According to TM, the (100) surface of Cd5HgTe6 (C2) (20.7 Å film) has a CBM depth below vacuum of 4.16 eV.